First-principles data

According to HSE06 ΔSCF on r2SCAN geometries, an In atom (with a share of the trapped electrons; neighbours O at 2.11, 2.18, 2.49 and 2.52 Å; nearest metal Ga at 2.72 Å; 3.25 Å from the defect) at interstitial H (charge -1; as a hydroxyl; nearest metals Ga at 2.6 Å, Zn at 2.6 Å, Zn at 2.7 Å, In at 3.0 Å and Ga at 3.2 Å) in non-crystalline InGaZnO$_{4}$ (remark: not checked against measurements; a learned potential made the glass; it may ionize in a larger cell; metals trap two of the electrons, and in HSE06 such forms are almost never as stable as charge +1; includes a lasting rearrangement of the glass; without the cell's charged background, about 0.2 eV higher per unit of positive charge) has a ΔBE(In 3d) relative to the In mean in the defect-free film of -0.84 eV.